amorphous indium gallium oxide with an atomic In:Ga ratio of 2:1, In atom (with a share of the trapped electrons; neighbours O at 2.16, 2.21, 2.39 and 2.52 Å; nearest metal In at 3.09 Å; 2.83 Å from the defect) at interstitial H (charge -1; as a hydroxyl; nearest metals In at 2.5 Å, Ga at 2.7 Å, In at 2.8 Å, In at 2.8 Å and Ga at 2.9 Å) / DFT-r2SCAN (remark: such values missed their lab check, which had only other elements; a learned potential made the glass; it may ionize in a larger cell; metals trap two of the electrons, and in HSE06 such forms are almost never as stable as charge +1; includes a lasting rearrangement of the glass) / ¹¹⁵In NQCC (C_Q): -312 MHz / quadrupole asymmetry parameter η: 0.44
O-deficient site (V_O) with 2 H added, close to the a-Al<sub>2</sub>O<sub>3</sub>/a-SiO<sub>2</sub> interface, depth in a-SiO<sub>2</sub> = 0.5 Å, relative to interface 1 / DFT-r2SCAN (remark: one site in one model; includes a wider rearrangement of the stack; the same calculation in HSE06 missed its lab check) / (+2/0) charge transition level above the VBM of amorphous Al<sub>2</sub>O<sub>3</sub>: 1.93 eV
ordered Hf<sub>0.5</sub>Zr<sub>0.5</sub>O<sub>2</sub> (Pc, No. 7), N<sub>i</sub>, total magnetic moment 1 μB for q = -2 and 0 μB for q = -3 / DD-r2SCAN (remark: one charge is never the lowest (negative U); the same atoms are lower as another defect; the host also self-traps holes; from an extrapolated curve; such barriers missed their lab check, and real ones can be far lower) / classical activation energy for hole capture at charge -3, from the CC diagram: 0.75 eV
an O vacancy with added N near the interface of amorphous Al2O3 on amorphous InGaZnO4, 6.6 Å into the amorphous InGaZnO4 from interface 2 / DFT-HSE06 (remark: one site in one model; its depth differs with its charge; this method missed its lab check) / isotropic 14N hyperfine splitting constant of the atom bearing the most spin density, in the +2 charge state: 31.0 MHz
cleavage of Rh(CH<sub>2</sub>CHCH<sub>2</sub>)(CO)<sub>2</sub>* into Rh(CH<sub>2</sub>CHCH)(CO)<sub>2</sub>* and H* on RhAl(110) with Al/Rh termination and 7.9 preadsorbed H per nm², surface cell area 1.01 nm² / r2SCAN+rVV10//rev-vdW-DF2 (remark: the same calculation in rev-vdW-DF2 missed its lab check on clean surfaces' barriers) / E<sub>TS</sub> − E<sub>IS</sub>, with the adsorbed reactant as initial state: 1.82 eV / E<sub>TS</sub> − E(gas-phase reactant): -0.76 eV / transition-state destabilisation relative to the clean surface, both energies referenced to the gas (positive = less stable): 1.47 eV
one Sr atom on free-standing monolayer 1H-MoTe2 with one Mo vacancy, at the transition state for passing through / r2SCAN+rVV10 / atom-to-midplane distance of the sheet: 2.22 angstrom / Bader charge of Sr: 1.41 e / atomic moment of strontium by Hirshfeld analysis: 0.00 μB / M<sub>tot</sub>: 2 μB / nearest-neighbor Sr–Te distance: 2.89 angstrom / sheet distortion energy (E<sub>dist</sub>): 2.59 eV
polar orthorhombic (Pca21) HfO2 with Tm on 6.25% of the cation sites and compensating vacancies on 1.56% of the O sites, stress-free, one quasi-random Hf30Tm2O63 cell, single domain, axis 1 the long one and 3 along the polarization as counted from fluorite / r2SCAN+rVV10 (remark: not checked against measurements) / piezoelectric coefficient d<sub>33</sub>: -2.1 pm/V / piezoelectric coefficient d<sub>31</sub>: -2.0 pm/V / piezoelectric coefficient d<sub>32</sub>: -2.0 pm/V / piezoelectric coefficient d<sub>15</sub>: -2.1 pm/V / piezoelectric coefficient d<sub>24</sub>: 6.6 pm/V / clamped-film piezoelectric coefficient d33,f along c: -3.33 pm/V
gaseous W(O)Me2, name: dimethyloxotungsten / G0W0@ωB97X-D3(BJ)//ωB97X-D3(BJ) (remark: not checked against measurements; a ground state's spin is unsure) / IE of occupied level 7, numbered from the top with degenerate levels merged: 12.8 eV / IE of occupied level 8, numbered from the top with degenerate levels merged: 12.9 eV / IE of occupied level 9, numbered from the top with degenerate levels merged: 14.2 eV / IE of occupied level 10, numbered from the top with degenerate levels merged: 14.2 eV / IE of occupied level 11, numbered from the top with degenerate levels merged: 14.4 eV / IE of occupied level 12, numbered from the top with degenerate levels merged: 22.1 eV
reaction Sc(CH3NC(CH3)NCH2)Cp2* → ScCp2* + CH3NC(CH3)NCH2* on Sc/Si-terminated ScSi(010) (axes c < a < b) / harmonic transition-state theory on RPBE//rev-vdW-DF2 (remark: only an estimate, as no saddle converged) / log10 of the reverse reaction rate per site in s⁻¹ at unit coverages and 300 °C: 4.5
MFM capacitor at V = 0 (film: Pca21 ZrO<sub>2</sub> (111), both electrodes: Ru (0001)), 6 cation planes thick, hcp Ru strained to fit the film, abrupt single-domain model, polarization counted from cubic fluorite, with 1/2 O removed and 1/2 N added for each outermost cation at its top interface / PBEsol with a finer k-mesh on r2SCAN+rVV10 geometries (remark: not checked against measurements) / [E(P↑) − E(P↓)]/A: -0.25 J/m²
zinc-blende GaAs (F-43m), C on As's site next to Te on As's site, in its lowest form at each charge / DFT-HSE06 / P<sub>min</sub> (q = 0), lowest principal value of the elastic dipole tensor P<sub>ij</sub> (P > 0 for expansion): -7.5 eV / middle principal value of the elastic dipole tensor P<sub>ij</sub> at q = 0 (positive = expands the crystal): -7.5 eV / maximum eigenvalue of the elastic dipole tensor P<sub>ij</sub> for q = 0 (positive = expansive): -6.1 eV
gaseous V(NtBu)Cl3, name: (tert-butylimido)trichlorovanadium / binary-encounter-Bethe (BEB) theory on Hartree-Fock orbitals with an ωB97M-V threshold (remark: not checked against measurements; its ionization threshold is unsure) / total cross section for ionization by electron impact at 100 eV: 22.9 Å² / total cross section for ionization by electron impact at 200 eV: 18.4 Å² / total cross section for ionization by electron impact at 500 eV: 10.8 Å² / total cross section for ionization by electron impact at 1000 eV: 6.58 Å²
amorphous indium zinc oxide with an atomic In:Zn ratio of 1:1, O atom (bonded to 2 In and 1 Zn at 1.98 to 2.11 Å), quenched structure 7, no defects / LAK on r2SCAN geometries (remark: such values missed their lab check; a learned potential made the glass) / ¹⁷O QCC (C_Q): 4.71 MHz
rhombohedral Bi2Se3 (R-3m), interstitial Mg / DD-RSH-CAM (remark: a further charge may be stable; a lower state may be missing; this method missed its lab check) / most positive thermodynamically stable charge state: 2 e / minimum stable charge q<sub>min</sub>: 0.00 e
beryllium (P6<sub>3</sub>/mmc, No. 194), tensile axis ∥ [10-10], all other σ<sub>ij</sub> = 0 / DFT-r2SCAN / transverse strain perpendicular to the loading direction and to [-12-10] at 15% tensile strain: -1.2 % / transverse strain perpendicular to the loading direction and to [-12-10] at 17.5% tensile strain: -1.4 % / transverse strain perpendicular to the loading direction and to [-12-10] at 20% tensile strain: -1.6 % / transverse strain perpendicular to the loading direction and to [-12-10] at 22.5% tensile strain: -1.8 % / transverse strain perpendicular to the loading direction and to [-12-10] at 25% tensile strain: -2.0 % / transverse strain perpendicular to the loading direction and to [-12-10] at 27.5% tensile strain: -2.3 %
the gas-phase silylation HfF4 + Si2Cl6 → Hf(SiCl3)F3 + SiCl3F / ωB97X-D3(BJ) / Si-F distance (new bond, second product): 1.58 angstrom / MBO(Si–F) for the new bond in the second product: 1.18 / Hirshfeld charge on Si in the second product: 0.42 e